First-principles data

When Na2FeO4 (Cmcm, No. 63) (collinear AFM, moments changing sign from one (001) plane to the next) is calculated with HSE, the magnetic moment is 0.00 μB per atom.
We ran revPBE on RePdAgIn (F-43m, No. 216) and found that its magnetic moment is 0.61 μB per atom.
When MnFePtNi (Pmmm) (+1.6% uniaxial strain along [100]) is calculated with WC, the magnetic moment is 1.74 μB per atom.
When B2 CoAl (Pm-3m, No. 221) (cell parameters taken from CoFe) is calculated with AM05, the magnetic moment is 0.00 μB per atom.